Computed values

ZnGa9Al2 in P4/mmm | DFT (r2SCAN) | absorptive part of the interband relative permittivity at 3 eV: 4.1 | absorptive part of the interband relative permittivity at 5 eV: 1.3
orthorhombic BaCu₂In₅ in No. 71 | DFT (r2SCAN) | real permittivity ε′ at 633 nm: -15 | Im(ε) at 633 nm: 29
tetragonal CuFe₃Pd₄ in No. 139 | DFT (r2SCAN) | absorptive part of the interband relative permittivity at 0.5 eV: 37 | absorptive part of the interband relative permittivity at 0.75 eV: 26 | absorptive part of the interband relative permittivity at 1 eV: 28 | absorptive part of the interband relative permittivity at 1.25 eV: 29 | absorptive part of the interband relative permittivity at 1.5 eV: 31 | absorptive part of the interband relative permittivity at 2 eV: 23
orthorhombic B₄Mn₂Ta in No. 71 | DFT (r2SCAN) | m(Mn): 2.35 μ_B
orthorhombic BaNi₂P₄ in No. 71 | DFT (r2SCAN) | real permittivity ε′ at 633 nm: 4.3 | Im(ε) at 633 nm: 13
orthorhombic C₃H₅CdNO₂S in No. 19 | r²SCAN+rVV10 | principal component of the electric field gradient at the nitrogen site: -6.83 ×10²¹ V/m² | (V_xx − V_yy)/V_zz at the N site: 0.35 | magnitude of the N quadrupole coupling constant: 3.38 MHz | highest zero-field quadrupole resonance frequency of the N nuclei: 2.83 MHz | principal component of the electric field gradient at the cadmium site: -7.00 ×10²¹ V/m² | (V_xx − V_yy)/V_zz at the Cd site: 0.97
rhombohedral Cl₆EuFr₂Rb in No. 166 | r²SCAN+rVV10 | mean Bader charge on francium atoms: 0.90 e | mean Bader charge on rubidium atoms: 0.85 e | mean Bader charge on europium atoms: 2.00 e | mean Bader charge on chlorine atoms: -0.78 e
monoclinic CCeKO₇P in No. 4 | DFT (r2SCAN) | Bader volume averaged over K sites: 20.6 Å^3 | Bader volume averaged over Ce sites: 15.9 Å^3 | Bader volume averaged over C sites: 3.6 Å^3 | Bader volume averaged over P sites: 2.7 Å^3 | Bader volume averaged over O sites: 16.2 Å^3
IrAuZn2 in P4/mmm | DFT (r2SCAN) | G: 66.2 GPa | tensile modulus: 178 GPa | Poisson ratio (ν): 0.34 | density ρ: 15 g/cc | hydrostatic bulk modulus: 186 GPa | universal anisotropy index (5G_V/G_R + K_V/K_R − 6): 1.1
orthorhombic BaNi₂S₃ in No. 63 | DFT (r2SCAN) | electron band mass: 3.70 m_e
orthorhombic Bi₃Pd₄Sr₂ in No. 64 | DFT (r2SCAN) | Pd–Bi nearest-neighbor distance: 2.82 Å | Sr–Pd nearest-neighbor distance: 3.07 Å
La3Ru2Au in P4/mmm | DFT (r2SCAN) | absorptive part of the interband relative permittivity at 3 eV: 15 | absorptive part of the interband relative permittivity at 5 eV: 7.6